Relaxed structures from a DFT study of these cases:
- tetrakis(dimethylamido)hafnium adsorbed on a full inhibitor layer of butanethiol (bound by BuSH → C4H9S* + H*; 2.5 per nm²) on bare TiC(100)
- the reaction Hf(NMe2)4 → C8H23HfN4* + H* (by C-H scission; Hf(NMe2)4 = tetrakis(dimethylamido)hafnium) at a full inhibitor layer of butanethiol (bound by BuSH → C4H9S* + H*; 2.5 per nm²) on bare TiC(100)
- the reaction [C4H9S]* + Hf(NMe2)4 → NMe2* + [C4H9S]Hf(NMe2)3 (Hf(NMe2)4 = tetrakis(dimethylamido)hafnium) at a full inhibitor layer of butanethiol (bound by BuSH → C4H9S* + H*; 2.5 per nm²) on bare TiC(100)
- tetrakis(dimethylamido)hafnium adsorbed on a full inhibitor layer of butanethiol (bound by BuSH → C4H9S* + H*; 2.5 per nm²), less one molecule per cell, on bare TiC(100)
- the reaction [C4H9S]* + Hf(NMe2)4 → NMe2* + [C4H9S]Hf(NMe2)3 (Hf(NMe2)4 = tetrakis(dimethylamido)hafnium) at a full inhibitor layer of butanethiol (bound by BuSH → C4H9S* + H*; 2.5 per nm²), less one molecule per cell, on bare TiC(100)
- the reaction Hf(NMe2)4 → C8H23HfN4* + H* (by C-H scission; Hf(NMe2)4 = tetrakis(dimethylamido)hafnium) at a full inhibitor layer of butanethiol (bound by BuSH → C4H9S* + H*; 2.5 per nm²), less one molecule per cell, on bare TiC(100)

They can include metastable forms and reference structures, such as a clean host or a free molecule. Learned potentials proposed many of the starting structures, and made any amorphous part.

A slab (C72H54HfN4S3Ti52), relaxed in r2SCAN+rVV10 with the first 52 atoms held:
186
Lattice="11.0156 0 0 0 11.0156 0 0 0 30" pbc="T T F"
C 0 0 6
Ti 2.118 0.424 6
C 4.237 0.847 6
Ti 6.355 1.271 6
C 8.473 1.695 6
Ti 10.592 2.118 6
C 1.695 2.542 6
Ti 3.813 2.966 6
C 5.931 3.389 6
Ti 8.05 3.813 6
C 10.168 4.237 6
Ti 1.271 4.66 6
C 3.389 5.084 6
Ti 5.508 5.508 6
C 7.626 5.931 6
Ti 9.745 6.355 6
C 0.847 6.779 6
Ti 2.966 7.203 6
C 5.084 7.626 6
Ti 7.203 8.05 6
C 9.321 8.473 6
Ti 0.424 8.897 6
C 2.542 9.321 6
Ti 4.66 9.745 6
C 6.779 10.168 6
Ti 8.897 10.592 6
Ti 0 0 8.16
C 2.118 0.424 8.16
Ti 4.237 0.847 8.16
C 6.355 1.271 8.16
Ti 8.473 1.695 8.16
C 10.592 2.118 8.16
Ti 1.695 2.542 8.16
C 3.813 2.966 8.16
Ti 5.931 3.389 8.16
C 8.05 3.813 8.16
Ti 10.168 4.237 8.16
C 1.271 4.66 8.16
Ti 3.389 5.084 8.16
C 5.508 5.508 8.16
Ti 7.626 5.931 8.16
C 9.745 6.355 8.16
Ti 0.847 6.779 8.16
C 2.966 7.203 8.16
Ti 5.084 7.626 8.16
C 7.203 8.05 8.16
Ti 9.321 8.473 8.16
C 0.424 8.897 8.16
Ti 2.542 9.321 8.16
C 4.66 9.745 8.16
Ti 6.779 10.168 8.16
C 8.897 10.592 8.16
C 0.002 0.006 10.323
Ti 2.109 0.444 10.271
C 4.241 0.853 10.333
Ti 6.349 1.253 10.287
C 8.472 1.691 10.327
Ti 10.594 2.123 10.264
C 1.692 2.54 10.311
Ti 3.808 2.959 10.271
C 5.932 3.388 10.336
Ti 8.059 3.81 10.288
C 10.164 4.244 10.328
Ti 1.263 4.65 10.282
C 3.395 5.088 10.327
Ti 5.503 5.495 10.274
C 7.633 5.928 10.339
Ti 9.729 6.36 10.281
C 0.846 6.786 10.341
Ti 2.966 7.184 10.279
C 5.083 7.618 10.348
Ti 7.219 8.045 10.287
C 9.331 8.472 10.339
Ti 0.416 8.905 10.286
C 2.545 9.321 10.341
Ti 4.668 9.758 10.291
C 6.777 10.179 10.334
Ti 8.904 10.604 10.277
Ti 2.53 9.394 12.335
Ti 11.008 0.056 12.371
Ti 4.164 0.912 12.405
Ti 8.528 1.71 12.37
Ti 1.684 2.546 12.376
Ti 5.944 3.393 12.351
Ti 10.182 4.182 12.386
C 1.279 4.642 12.444
Ti 3.365 5.01 12.382
Ti 7.637 5.891 12.401
Ti 0.85 6.744 12.36
Ti 5.156 7.643 12.352
Ti 9.297 8.545 12.404
Ti 6.854 10.147 12.397
C 2.117 0.444 12.51
C 10.596 2.124 12.529
C 3.801 2.98 12.518
C 8.057 3.796 12.502
C 7.198 8.077 12.48
C 4.66 9.751 12.528
C 8.918 10.599 12.506
C 6.383 1.292 12.595
C 5.54 5.514 12.579
C 0.423 8.928 12.551
C 9.769 6.339 12.673
C 2.971 7.214 12.65
H 5.332 5.221 13.641
H 0.721 8.957 13.629
H 4.449 9.513 13.601
S 5.897 0.727 14.22
S 2.526 6.559 14.266
S 9.076 6.826 14.268
H 0.175 4.667 14.457
H 5.337 7.478 14.936
H 8.671 1.803 14.997
H 6.497 2.942 15.027
H 9.698 4.058 15.214
H 3.111 8.722 15.153
H 1.811 2.954 15.3
C 6.568 1.93 15.441
C 10.576 4.696 15.37
C 3.256 7.703 15.522
H 10.978 9.197 15.503
C 10.151 6.127 15.598
H 10.434 10.869 15.555
H 0.296 2.128 15.655
H 0.005 6.785 15.688
H 1.147 10.52 15.667
C 7.99 1.579 15.834
H 4.519 5.256 15.82
C 4.711 7.403 15.84
H 6.974 5.714 15.902
H 8.054 0.497 15.988
C 0.157 10.169 15.98
C 1.052 2.797 16.076
H 3.6 0.914 16.211
H 5.881 1.854 16.286
H 2.629 7.582 16.414
C 0.435 4.13 16.487
C 4.912 6.034 16.484
H 9.533 6.24 16.496
H 5.087 8.185 16.513
H 1.232 4.85 16.713
H 3.314 10.249 16.668
C 6.37 5.746 16.813
H 1.529 2.284 16.914
H 8.491 3.389 16.895
C 3.708 0.191 17.035
C 8.486 2.31 17.082
H 4.785 0.038 17.215
H 9.529 2.019 17.245
H 6.477 4.788 17.326
H 10.863 4.021 17.406
H 4.305 5.984 17.396
H 9.549 8.6 17.403
N 0.06 10.07 17.418
H 6.788 6.523 17.462
H 8.966 10.266 17.488
C 9.768 9.594 17.825
H 3.529 2.646 18.055
N 3.01 0.603 18.234
C 7.677 2.019 18.339
H 6.654 2.392 18.26
H 2.13 6.585 18.448
H 7.625 0.945 18.537
C 3.54 1.824 18.79
H 0.624 7.444 18.797
Hf 1.528 10.354 18.811
H 4.288 7.702 18.941
H 9.7 9.521 18.916
H 4.583 1.7 19.119
C 1.648 7.286 19.149
H 8.128 2.496 19.211
N 2.364 8.542 19.235
H 10.908 1.554 19.267
C 3.739 8.347 19.645
H 2.951 2.136 19.655
H 4.262 9.305 19.697
H 1.598 6.776 20.123
C 10.884 1.232 20.318
N 0.681 0.046 20.511
H 9.829 1.055 20.576
H 3.806 7.871 20.634
H 0.222 2.077 20.926
C 0.634 10.578 21.87
H 1.26 9.692 21.977
H 10.625 10.309 22.171
H 0.989 0.32 22.583

A slab (C72H54HfN4S3Ti52), relaxed in r2SCAN+rVV10 with the first 52 atoms held:
186
Lattice="11.0156 0 0 0 11.0156 0 0 0 30" pbc="T T F"
C 0 0 6
Ti 2.118 0.424 6
C 4.237 0.847 6
Ti 6.355 1.271 6
C 8.473 1.695 6
Ti 10.592 2.118 6
C 1.695 2.542 6
Ti 3.813 2.966 6
C 5.931 3.389 6
Ti 8.05 3.813 6
C 10.168 4.237 6
Ti 1.271 4.66 6
C 3.389 5.084 6
Ti 5.508 5.508 6
C 7.626 5.931 6
Ti 9.745 6.355 6
C 0.847 6.779 6
Ti 2.966 7.203 6
C 5.084 7.626 6
Ti 7.203 8.05 6
C 9.321 8.473 6
Ti 0.424 8.897 6
C 2.542 9.321 6
Ti 4.66 9.745 6
C 6.779 10.168 6
Ti 8.897 10.592 6
Ti 0 0 8.16
C 2.118 0.424 8.16
Ti 4.237 0.847 8.16
C 6.355 1.271 8.16
Ti 8.473 1.695 8.16
C 10.592 2.118 8.16
Ti 1.695 2.542 8.16
C 3.813 2.966 8.16
Ti 5.931 3.389 8.16
C 8.05 3.813 8.16
Ti 10.168 4.237 8.16
C 1.271 4.66 8.16
Ti 3.389 5.084 8.16
C 5.508 5.508 8.16
Ti 7.626 5.931 8.16
C 9.745 6.355 8.16
Ti 0.847 6.779 8.16
C 2.966 7.203 8.16
Ti 5.084 7.626 8.16
C 7.203 8.05 8.16
Ti 9.321 8.473 8.16
C 0.424 8.897 8.16
Ti 2.542 9.321 8.16
C 4.66 9.745 8.16
Ti 6.779 10.168 8.16
C 8.897 10.592 8.16
C 0.003 0.002 10.346
Ti 2.099 0.437 10.284
C 4.244 0.852 10.33
Ti 6.344 1.263 10.267
C 8.467 1.688 10.328
Ti 10.602 2.108 10.273
C 1.691 2.537 10.312
Ti 3.807 2.957 10.274
C 5.933 3.383 10.324
Ti 8.058 3.804 10.277
C 10.166 4.238 10.317
Ti 1.268 4.651 10.28
C 3.396 5.09 10.328
Ti 5.509 5.501 10.269
C 7.635 5.927 10.316
Ti 9.731 6.358 10.275
Ti 2.967 7.181 10.285
C 5.079 7.621 10.344
Ti 7.213 8.046 10.279
C 9.332 8.471 10.339
Ti 0.418 8.916 10.299
Ti 4.658 9.764 10.288
C 6.771 10.179 10.334
Ti 8.914 10.607 10.288
C 0.845 6.784 10.353
C 2.542 9.32 10.354
Ti 5.94 3.385 12.338
Ti 4.176 0.897 12.409
Ti 8.521 1.711 12.37
Ti 1.687 2.549 12.374
Ti 10.178 4.182 12.352
Ti 3.373 5.004 12.389
Ti 7.623 5.878 12.366
Ti 0.844 6.734 12.373
Ti 5.148 7.637 12.354
Ti 9.289 8.527 12.386
Ti 2.531 9.381 12.357
Ti 6.844 10.136 12.363
Ti 11.006 0.051 12.486
C 2.13 0.44 12.536
C 10.596 2.126 12.51
C 3.798 2.971 12.486
C 8.058 3.793 12.486
C 1.256 4.633 12.474
C 7.197 8.071 12.479
C 4.677 9.729 12.546
C 8.899 10.592 12.489
C 5.513 5.486 12.55
C 9.744 6.332 12.621
C 0.419 8.9 12.571
C 6.386 1.292 12.673
C 2.971 7.214 12.668
H 5.935 5.428 13.589
H 0.701 9.155 13.627
H 4.319 9.865 13.602
S 9.015 6.679 14.237
S 5.796 1.051 14.345
S 2.612 6.485 14.269
H 5.203 3.398 14.602
H 5.354 7.933 14.625
H 8.68 0.796 14.939
H 9.981 2.003 14.901
H 0.9 3.022 14.903
H 9.149 9.547 14.885
H 9.916 4.635 15.148
N 10.636 0.004 15.188
C 5.649 2.654 15.275
H 7.739 3.134 15.287
H 2.606 3.321 15.29
H 5.319 6.296 15.292
C 9.648 1.079 15.378
C 9.979 5.689 15.443
H 0.006 6.011 15.371
H 3.154 0.546 15.544
C 5.022 7.331 15.486
H 10.69 8.924 15.507
C 3.509 7.389 15.608
H 3.114 8.406 15.65
C 9.985 9.759 15.564
C 1.584 3.333 15.701
H 1.345 4.38 15.929
H 4.068 10.107 15.88
H 4.845 2.431 15.983
C 6.894 3.158 15.983
H 6.732 4.222 16.207
H 9.426 1.275 16.449
H 6.863 7.903 16.39
C 3.512 10.921 16.362
H 3.16 6.862 16.503
H 9.549 9.78 16.578
C 5.813 7.843 16.694
C 9.408 5.9 16.834
H 4.247 0.482 16.949
Hf 0.762 0.586 16.889
N 1.45 2.483 16.862
H 8.374 5.54 16.864
H 5.508 8.864 16.939
H 7.308 1.352 17.085
H 9.366 6.974 17.057
N 2.414 10.457 17.185
C 7.226 2.426 17.283
H 8.217 2.751 17.619
H 10.373 4.139 17.615
H 3.301 3.134 17.652
H 6.021 5.932 17.69
C 10.227 5.187 17.906
H 0.214 5.63 17.941
C 5.692 6.949 17.921
C 2.266 2.939 17.967
H 3.345 8.754 18.031
H 5.244 2.239 18.173
H 4.665 6.885 18.287
C 2.86 9.693 18.326
C 6.224 2.66 18.406
H 1.877 3.875 18.397
H 10.636 9.245 18.431
N 10.75 0.324 18.628
H 6.086 3.728 18.6
H 6.31 7.319 18.741
H 2.296 2.196 18.772
H 3.597 10.257 18.924
H 2.02 9.448 18.978
H 9.185 9.99 19.121
C 10.286 10.048 19.087
H 10.729 2.347 19.189
H 6.56 2.194 19.334
H 8.594 4.781 19.271
C 9.575 5.265 19.279
C 10.371 1.379 19.545
H 9.276 1.449 19.648
H 9.426 6.305 19.583
H 10.181 4.777 20.044
H 10.657 9.826 20.099
H 10.781 1.212 20.553

A slab (C64H30S3Ti52), relaxed in r2SCAN+rVV10 with the first 52 atoms held:
149
Lattice="11.0156 0 0 0 11.0156 0 0 0 25" pbc="T T F"
C 0 0 6
Ti 2.118 0.424 6
C 4.237 0.847 6
Ti 6.355 1.271 6
C 8.473 1.695 6
Ti 10.592 2.118 6
C 1.695 2.542 6
Ti 3.813 2.966 6
C 5.931 3.389 6
Ti 8.05 3.813 6
C 10.168 4.237 6
Ti 1.271 4.66 6
C 3.389 5.084 6
Ti 5.508 5.508 6
C 7.626 5.931 6
Ti 9.745 6.355 6
C 0.847 6.779 6
Ti 2.966 7.203 6
C 5.084 7.626 6
Ti 7.203 8.05 6
C 9.321 8.473 6
Ti 0.424 8.897 6
C 2.542 9.321 6
Ti 4.66 9.745 6
C 6.779 10.168 6
Ti 8.897 10.592 6
Ti 0 0 8.16
C 2.118 0.424 8.16
Ti 4.237 0.847 8.16
C 6.355 1.271 8.16
Ti 8.473 1.695 8.16
C 10.592 2.118 8.16
Ti 1.695 2.542 8.16
C 3.813 2.966 8.16
Ti 5.931 3.389 8.16
C 8.05 3.813 8.16
Ti 10.168 4.237 8.16
C 1.271 4.66 8.16
Ti 3.389 5.084 8.16
C 5.508 5.508 8.16
Ti 7.626 5.931 8.16
C 9.745 6.355 8.16
Ti 0.847 6.779 8.16
C 2.966 7.203 8.16
Ti 5.084 7.626 8.16
C 7.203 8.05 8.16
Ti 9.321 8.473 8.16
C 0.424 8.897 8.16
Ti 2.542 9.321 8.16
C 4.66 9.745 8.16
Ti 6.779 10.168 8.16
C 8.897 10.592 8.16
C 0.001 0.002 10.322
Ti 2.109 0.442 10.269
C 4.241 0.852 10.335
Ti 6.349 1.254 10.284
C 8.47 1.687 10.325
Ti 10.596 2.121 10.263
C 1.691 2.539 10.311
Ti 3.813 2.961 10.277
C 5.932 3.385 10.335
Ti 8.055 3.807 10.288
C 10.167 4.241 10.324
Ti 1.265 4.65 10.285
C 3.398 5.088 10.334
Ti 5.511 5.503 10.274
C 7.637 5.927 10.33
Ti 9.733 6.357 10.28
Ti 2.963 7.18 10.283
C 5.082 7.619 10.341
Ti 7.217 8.045 10.284
C 9.33 8.47 10.341
Ti 0.413 8.903 10.287
C 2.54 9.319 10.34
Ti 4.665 9.762 10.291
C 6.775 10.178 10.332
Ti 8.9 10.601 10.275
C 0.845 6.783 10.351
Ti 5.147 7.635 12.342
Ti 2.527 9.386 12.333
Ti 11.007 0.05 12.369
Ti 4.164 0.91 12.406
Ti 8.527 1.703 12.363
Ti 1.683 2.542 12.371
Ti 5.942 3.386 12.367
Ti 10.18 4.174 12.38
Ti 3.371 5.002 12.392
Ti 7.633 5.881 12.388
Ti 0.853 6.736 12.379
Ti 9.296 8.536 12.403
Ti 6.851 10.135 12.399
C 2.117 0.439 12.512
C 10.593 2.113 12.51
C 3.795 2.966 12.497
C 8.065 3.789 12.48
C 1.276 4.631 12.473
C 7.196 8.07 12.479
C 4.662 9.729 12.507
C 8.917 10.594 12.509
C 6.375 1.292 12.638
C 5.521 5.473 12.583
C 2.976 7.21 12.64
C 0.424 8.913 12.564
C 9.758 6.327 12.659
H 5.753 5.846 13.619
H 0.629 9.136 13.646
H 4.317 9.672 13.57
S 5.94 0.621 14.242
S 2.553 6.589 14.273
S 9.05 6.787 14.255
H 6.73 3.585 14.529
H 11.005 4.407 14.524
H 5.258 7.949 14.692
H 9.379 4.008 15.147
H 2.908 8.797 15.22
H 5.155 3.203 15.28
H 7.782 1.62 15.424
C 6.241 3.153 15.416
C 10.318 4.526 15.378
C 6.693 1.707 15.515
H 1.16 2.424 15.474
C 3.246 7.791 15.493
C 10.069 6.006 15.572
H 11.011 6.56 15.625
C 4.753 7.723 15.645
H 7.255 8.914 15.768
H 10.591 1.836 15.944
H 5.048 6.702 15.911
C 0.419 2.444 16.279
H 6.654 5.057 16.312
H 2.752 7.525 16.434
H 4.963 9.724 16.39
H 6.394 1.24 16.459
H 9.491 6.208 16.481
C 11.001 3.873 16.577
C 6.663 4.004 16.616
C 5.295 8.717 16.668
C 6.816 8.677 16.74
H 7.705 3.778 16.872
H 0.861 4.472 16.856
H 7.166 7.681 17.028
H 0.862 1.968 17.156
H 10.325 3.894 17.441
H 7.201 9.391 17.471
H 4.737 4.086 17.599
H 4.858 8.503 17.65
C 5.77 3.816 17.836
H 5.768 2.779 18.18
H 6.097 4.438 18.67

A slab (C72H54HfN4S3Ti52), relaxed in r2SCAN+rVV10 with the first 52 atoms held:
186
Lattice="11.0156 0 0 0 11.0156 0 0 0 30" pbc="T T F"
C 0 0 6
Ti 2.118 0.424 6
C 4.237 0.847 6
Ti 6.355 1.271 6
C 8.473 1.695 6
Ti 10.592 2.118 6
C 1.695 2.542 6
Ti 3.813 2.966 6
C 5.931 3.389 6
Ti 8.05 3.813 6
C 10.168 4.237 6
Ti 1.271 4.66 6
C 3.389 5.084 6
Ti 5.508 5.508 6
C 7.626 5.931 6
Ti 9.745 6.355 6
C 0.847 6.779 6
Ti 2.966 7.203 6
C 5.084 7.626 6
Ti 7.203 8.05 6
C 9.321 8.473 6
Ti 0.424 8.897 6
C 2.542 9.321 6
Ti 4.66 9.745 6
C 6.779 10.168 6
Ti 8.897 10.592 6
Ti 0 0 8.16
C 2.118 0.424 8.16
Ti 4.237 0.847 8.16
C 6.355 1.271 8.16
Ti 8.473 1.695 8.16
C 10.592 2.118 8.16
Ti 1.695 2.542 8.16
C 3.813 2.966 8.16
Ti 5.931 3.389 8.16
C 8.05 3.813 8.16
Ti 10.168 4.237 8.16
C 1.271 4.66 8.16
Ti 3.389 5.084 8.16
C 5.508 5.508 8.16
Ti 7.626 5.931 8.16
C 9.745 6.355 8.16
Ti 0.847 6.779 8.16
C 2.966 7.203 8.16
Ti 5.084 7.626 8.16
C 7.203 8.05 8.16
Ti 9.321 8.473 8.16
C 0.424 8.897 8.16
Ti 2.542 9.321 8.16
C 4.66 9.745 8.16
Ti 6.779 10.168 8.16
C 8.897 10.592 8.16
C 0 0.002 10.337
Ti 2.097 0.438 10.281
C 4.243 0.851 10.327
Ti 6.343 1.259 10.284
C 8.475 1.69 10.335
Ti 10.604 2.108 10.276
C 1.692 2.534 10.311
Ti 3.81 2.96 10.27
C 5.931 3.388 10.326
Ti 8.058 3.813 10.277
C 10.169 4.243 10.32
Ti 1.269 4.65 10.278
C 3.4 5.088 10.328
Ti 5.508 5.504 10.267
C 7.635 5.924 10.326
Ti 9.735 6.351 10.272
C 0.847 6.781 10.337
Ti 2.963 7.181 10.284
C 5.078 7.618 10.343
Ti 7.212 8.043 10.281
C 9.329 8.474 10.345
Ti 0.408 8.919 10.308
C 2.539 9.32 10.347
Ti 4.652 9.761 10.284
C 6.775 10.177 10.337
Ti 8.928 10.615 10.294
Ti 5.935 3.39 12.345
Ti 5.142 7.629 12.349
Ti 2.529 9.381 12.344
Ti 4.173 0.905 12.401
Ti 8.515 1.754 12.36
Ti 1.695 2.551 12.372
Ti 10.195 4.182 12.371
C 1.279 4.628 12.446
Ti 3.376 5.002 12.386
Ti 7.625 5.87 12.38
Ti 0.854 6.743 12.359
Ti 9.292 8.481 12.382
Ti 6.809 10.119 12.364
C 2.135 0.442 12.515
C 10.599 2.142 12.523
C 3.805 2.97 12.497
C 8.055 3.798 12.478
C 7.19 8.06 12.456
C 4.674 9.724 12.54
C 8.876 10.587 12.549
Ti 0.027 0.063 12.559
C 6.375 1.304 12.605
C 5.517 5.476 12.584
C 9.762 6.327 12.638
C 2.973 7.209 12.63
C 0.438 8.898 12.554
H 5.785 5.819 13.624
H 4.277 9.735 13.588
H 9.251 10.845 13.582
H 0.359 8.93 13.673
S 5.894 0.779 14.242
S 2.497 6.544 14.23
S 9.063 6.786 14.23
H 0.271 4.755 14.542
H 8.184 2.839 14.951
H 5.72 3.04 15.022
H 5.122 8.237 15.019
H 8.627 9.465 14.986
C 10.98 10.993 14.963
H 1.045 0.162 15.063
H 3 0.019 15.336
H 10.44 0.888 15.289
H 2.747 8.69 15.319
C 6.212 2.148 15.428
H 2.142 3.491 15.403
H 9.913 4.088 15.437
C 10.717 4.829 15.478
C 3.1 7.676 15.539
C 10.16 6.228 15.596
H 4.957 6.593 15.634
H 10.952 6.98 15.662
N 10.598 9.816 15.74
C 7.66 2.385 15.803
C 4.599 7.62 15.767
H 7.43 5.14 15.945
C 9.175 9.665 15.915
H 8.146 1.429 16.016
H 0.944 2.406 16.123
C 3.402 0.305 16.31
H 3.547 1.395 16.277
H 5.635 1.844 16.306
C 1.544 3.303 16.301
H 2.554 7.338 16.428
H 8.71 10.559 16.367
H 4.402 10.862 16.402
H 9.515 6.341 16.473
C 0.668 4.506 16.618
H 8.97 8.817 16.573
H 6.664 9.313 16.624
H 6.012 4.549 16.811
H 1.302 5.383 16.797
C 7.099 4.646 16.864
C 7.778 3.29 17.031
H 7.066 7.633 16.967
H 2.233 3.086 17.122
C 4.965 8.107 17.169
H 8.84 3.431 17.256
C 6.434 8.469 17.279
H 4.345 8.973 17.417
N 2.535 10.92 17.384
H 0.112 4.34 17.549
Hf 0.637 10.181 17.458
H 7.325 5.305 17.706
H 7.352 2.772 17.899
H 4.702 7.326 17.889
H 9.698 7.999 18.339
H 6.711 8.745 18.299
N 0.741 8.424 18.529
N 10.488 0.422 18.586
H 10.714 6.584 18.625
C 3.102 0.237 18.676
H 0.853 2.001 18.706
H 3.289 1.319 18.774
H 8.889 10.076 18.753
H 8.424 0.754 18.922
H 2.118 6.869 18.949
C 10.585 7.649 18.875
H 4.062 10.741 18.852
H 10.186 2.481 18.957
H 2.783 8.508 19.013
C 10.922 1.684 19.146
C 9.217 0.024 19.15
C 1.897 7.913 19.232
H 2.424 10.966 19.489
H 10.361 7.703 19.952
H 0.039 1.626 20.239
H 9.266 10.947 20.247
H 1.746 7.917 20.323

A slab (C72H54HfN4S3Ti52), relaxed in r2SCAN+rVV10 with the first 52 atoms held:
186
Lattice="11.0156 0 0 0 11.0156 0 0 0 30" pbc="T T F"
C 0 0 6
Ti 2.118 0.424 6
C 4.237 0.847 6
Ti 6.355 1.271 6
C 8.473 1.695 6
Ti 10.592 2.118 6
C 1.695 2.542 6
Ti 3.813 2.966 6
C 5.931 3.389 6
Ti 8.05 3.813 6
C 10.168 4.237 6
Ti 1.271 4.66 6
C 3.389 5.084 6
Ti 5.508 5.508 6
C 7.626 5.931 6
Ti 9.745 6.355 6
C 0.847 6.779 6
Ti 2.966 7.203 6
C 5.084 7.626 6
Ti 7.203 8.05 6
C 9.321 8.473 6
Ti 0.424 8.897 6
C 2.542 9.321 6
Ti 4.66 9.745 6
C 6.779 10.168 6
Ti 8.897 10.592 6
Ti 0 0 8.16
C 2.118 0.424 8.16
Ti 4.237 0.847 8.16
C 6.355 1.271 8.16
Ti 8.473 1.695 8.16
C 10.592 2.118 8.16
Ti 1.695 2.542 8.16
C 3.813 2.966 8.16
Ti 5.931 3.389 8.16
C 8.05 3.813 8.16
Ti 10.168 4.237 8.16
C 1.271 4.66 8.16
Ti 3.389 5.084 8.16
C 5.508 5.508 8.16
Ti 7.626 5.931 8.16
C 9.745 6.355 8.16
Ti 0.847 6.779 8.16
C 2.966 7.203 8.16
Ti 5.084 7.626 8.16
C 7.203 8.05 8.16
Ti 9.321 8.473 8.16
C 0.424 8.897 8.16
Ti 2.542 9.321 8.16
C 4.66 9.745 8.16
Ti 6.779 10.168 8.16
C 8.897 10.592 8.16
C 11.014 0.001 10.335
Ti 2.095 0.434 10.278
C 4.243 0.847 10.331
Ti 6.375 1.268 10.276
C 8.471 1.687 10.323
Ti 10.601 2.107 10.277
C 1.691 2.538 10.308
Ti 3.809 2.962 10.269
C 5.93 3.385 10.325
Ti 8.057 3.81 10.274
C 10.167 4.242 10.314
Ti 1.266 4.651 10.278
C 3.395 5.086 10.331
Ti 5.503 5.504 10.271
C 7.63 5.923 10.32
Ti 9.733 6.349 10.275
C 0.843 6.782 10.347
Ti 2.959 7.18 10.29
C 5.073 7.623 10.345
Ti 7.208 8.039 10.281
Ti 0.41 8.921 10.305
C 2.538 9.318 10.35
Ti 4.653 9.759 10.274
C 6.775 10.175 10.339
Ti 8.929 10.611 10.302
C 9.329 8.47 10.351
Ti 5.924 3.38 12.345
Ti 4.172 0.886 12.357
Ti 8.509 1.758 12.391
Ti 1.692 2.549 12.362
Ti 10.186 4.177 12.365
Ti 3.368 4.999 12.394
Ti 7.614 5.863 12.372
Ti 0.846 6.738 12.372
Ti 5.133 7.627 12.357
Ti 9.282 8.477 12.389
Ti 2.525 9.377 12.351
Ti 6.785 10.114 12.351
C 2.133 0.434 12.507
C 10.593 2.143 12.489
C 3.8 2.953 12.49
C 8.049 3.801 12.469
C 1.269 4.623 12.476
C 7.178 8.057 12.466
C 8.872 10.579 12.542
Ti 0.029 0.07 12.557
C 6.336 1.283 12.631
C 5.509 5.47 12.578
C 9.747 6.319 12.619
C 2.968 7.203 12.621
C 0.425 8.889 12.583
C 4.667 9.734 12.569
H 5.789 5.755 13.629
H 4.302 9.992 13.603
H 9.251 10.594 13.6
H 0.59 9.177 13.659
S 2.532 6.553 14.238
S 9.041 6.72 14.222
S 6.992 1.196 14.296
H 10.776 4.173 14.599
H 5.196 8.071 14.686
H 6.864 3.533 14.809
C 0.008 0.404 14.925
H 0.915 1.02 15.019
H 10.161 1.074 15.093
H 5.287 2.729 15.088
H 9.621 9.055 15.079
H 2.967 0.634 15.219
C 6.368 2.654 15.238
H 2.868 8.705 15.301
H 9.184 4.048 15.372
C 10.186 4.473 15.481
C 10.099 5.985 15.531
H 0.06 6.47 15.458
C 3.233 7.69 15.497
H 5.072 6.586 15.638
C 4.743 7.629 15.59
H 1.853 3.855 15.804
H 6.994 9.241 15.78
H 4.603 0.406 15.872
N 0.018 10.371 15.935
C 9.796 9.647 15.985
C 3.607 0.833 16.085
H 8.937 10.334 16.076
H 3.729 1.924 16.158
H 6.951 5.255 16.308
H 2.767 7.358 16.431
H 9.611 6.324 16.452
H 7.334 7.734 16.623
C 6.727 2.48 16.705
H 10.747 2.78 16.666
C 10.892 3.864 16.693
C 1.372 4.156 16.74
C 6.77 8.668 16.683
H 7.815 2.396 16.803
C 5.278 8.408 16.788
H 9.77 8.948 16.827
H 1.577 5.22 16.886
H 4.735 9.356 16.858
H 6.307 1.534 17.062
N 3.032 0.284 17.29
H 5.15 3.784 17.376
C 6.979 4.934 17.353
H 7.142 9.234 17.541
H 1.848 3.609 17.559
C 6.218 3.632 17.572
H 10.411 4.22 17.613
H 8.03 4.814 17.63
Hf 1.117 10.673 17.599
H 5.047 7.854 17.704
H 9.205 0.503 17.931
H 6.564 5.742 17.959
H 4.855 10.997 18.334
C 3.883 0.487 18.444
H 4.09 1.554 18.623
H 9.303 2.145 18.581
H 6.3 3.341 18.623
N 0.068 1.014 18.727
C 9.643 1.107 18.732
H 3.168 8.55 18.687
N 1.113 8.947 18.709
H 2.154 7.1 18.787
H 10.637 7.462 18.982
C 2.246 8.151 19.113
H 10.067 9.136 19.092
H 3.415 0.082 19.349
C 10.908 8.475 19.325
H 0.377 2.925 19.577
H 9.209 0.767 19.688
H 1.74 1.811 19.723
C 0.649 1.869 19.736
H 2.362 8.129 20.209
H 10.993 8.435 20.422
H 0.311 1.6 20.75
